DFT results

Q: What does r2SCAN on r2SCAN+rVV10 geometries give for an Os atom (bonded to 10 C) of gaseous bis(cyclopentadienyl)osmium (OsCp2) (isolated, in vacuum)?
A: The Bader atomic charge q(Os) in the electronic ground state is 0.65 e and the final-state Bader charge of Os, including the core-hole charge is 0.38 e.

Q: What does r2SCAN meta-GGA give for cleavage fracture on a (111) plane decorated with Os_Al substitutional defects in aluminum (Fm-3m) (3.63 Os atoms/nm² (1 per 4 primitive in-plane cells), charge-neutral supercell, cleavage plane between atomic layers 2.30 Å apart, Os in the crystal prior to cleavage)?
A: The partial charge on osmium from Bader analysis is -4.21 e, the d_min(Os-Al) is 2.712 angstrom and the sheet-normal dilatation is -0.21 angstrom.